First-principles data

perovskite NaSbO3 (space group Pnma), temperature: 300, bands: hse06, carriers: electrons, doping: 19
functional: AMSET (r2SCAN's bands fitted to HSE06's, with spin-orbit coupling)
AMSET-predicted Seebeck coefficient α at 300 K for 10¹⁹ cm⁻³ electron doping: -158 μV K⁻¹
maximum n-type power factor at 300 K (AMSET): 3.5 μW/(cm K²)
AMSET-calculated best-axis power factor (PF) at 300 K, maximized over electron concentration: 3.8 μW/(cm K²)
AMSET peak σS² along the most favourable axis divided by σS² along the least favourable axis at equal n-type doping and 300 K: 1.2
maximum n-type thermoelectric figure of merit at 300 K for an assumed κ_L: 0.09

Li3Zr3TiNi4In3Pb (space group Cm), temperature: 300, bands: hse06, carriers: electrons, doping: 19
functional: AMSET without the carriers' screening of phonons (r2SCAN's bands fitted to HSE06's, with spin-orbit coupling)
AMSET-predicted Seebeck coefficient α at 300 K for 10¹⁹ cm⁻³ electron doping: -395 μV K⁻¹
maximum n-type power factor at 300 K (AMSET): 49.1 μW/(cm K²)
AMSET-calculated best-axis power factor (PF) at 300 K, maximized over electron concentration: 58.7 μW/(cm K²)
AMSET peak σS² along the most favourable axis divided by σS² along the least favourable axis at equal n-type doping and 300 K: 1.5
maximum n-type thermoelectric figure of merit at 300 K for an assumed κ_L: 0.90

Zn4GeO6 (space group I-42d), temperature: 300, bands: hse06, carriers: electrons, doping: 19
functional: AMSET (r2SCAN's bands fitted to HSE06's, without spin-orbit coupling)
AMSET-predicted Seebeck coefficient α at 300 K for 10¹⁹ cm⁻³ electron doping: -143 μV K⁻¹
maximum n-type power factor at 300 K (AMSET): 3.6 μW/(cm K²)
AMSET-calculated best-axis power factor (PF) at 300 K, maximized over electron concentration: 3.7 μW/(cm K²)
AMSET peak σS² along the most favourable axis divided by σS² along the least favourable axis at equal n-type doping and 300 K: 1.0
maximum n-type thermoelectric figure of merit at 300 K for an assumed κ_L: 0.09

AcAs (space group Fm-3m), temperature: 300, bands: hse06, carriers: electrons, doping: 19
functional: AMSET without the carriers' screening of phonons (r2SCAN's bands fitted to HSE06's, with spin-orbit coupling)
AMSET-predicted Seebeck coefficient α at 300 K for 10¹⁹ cm⁻³ electron doping: -200 μV K⁻¹
maximum n-type power factor at 300 K (AMSET): 12.9 μW/(cm K²)
AMSET-calculated best-axis power factor (PF) at 300 K, maximized over electron concentration: 12.9 μW/(cm K²)
AMSET peak σS² along the most favourable axis divided by σS² along the least favourable axis at equal n-type doping and 300 K: 1.0
maximum n-type thermoelectric figure of merit at 300 K for an assumed κ_L: 0.30

IrCo3Ge3Sb6Te3 (space group R-3), temperature: 300, bands: hse06, carriers: electrons, doping: 19
functional: AMSET without the carriers' screening of phonons (r2SCAN's bands fitted to HSE06's, with spin-orbit coupling)
AMSET-predicted Seebeck coefficient α at 300 K for 10¹⁹ cm⁻³ electron doping: -271 μV K⁻¹
maximum n-type power factor at 300 K (AMSET): 27.5 μW/(cm K²)
AMSET-calculated best-axis power factor (PF) at 300 K, maximized over electron concentration: 34.7 μW/(cm K²)
AMSET peak σS² along the most favourable axis divided by σS² along the least favourable axis at equal n-type doping and 300 K: 1.5
maximum n-type thermoelectric figure of merit at 300 K for an assumed κ_L: 0.52

BiCs3 (space group Fm-3m), temperature: 300, bands: hse06, carriers: electrons, doping: 19
functional: AMSET without the carriers' screening of phonons (r2SCAN's bands fitted to HSE06's, with spin-orbit coupling)
AMSET-predicted Seebeck coefficient α at 300 K for 10¹⁹ cm⁻³ electron doping: -96 μV K⁻¹
maximum n-type power factor at 300 K (AMSET): 1.3 μW/(cm K²)
AMSET-calculated best-axis power factor (PF) at 300 K, maximized over electron concentration: 1.3 μW/(cm K²)
AMSET peak σS² along the most favourable axis divided by σS² along the least favourable axis at equal n-type doping and 300 K: 1.0
maximum n-type thermoelectric figure of merit at 300 K for an assumed κ_L: 0.04

AcP (space group Fm-3m), temperature: 300, bands: hse06, carriers: electrons, doping: 19
functional: AMSET without the carriers' screening of phonons (r2SCAN's bands fitted to HSE06's, with spin-orbit coupling)
AMSET-predicted Seebeck coefficient α at 300 K for 10¹⁹ cm⁻³ electron doping: -195 μV K⁻¹
maximum n-type power factor at 300 K (AMSET): 11.9 μW/(cm K²)
AMSET-calculated best-axis power factor (PF) at 300 K, maximized over electron concentration: 11.9 μW/(cm K²)
AMSET peak σS² along the most favourable axis divided by σS² along the least favourable axis at equal n-type doping and 300 K: 1.0
maximum n-type thermoelectric figure of merit at 300 K for an assumed κ_L: 0.28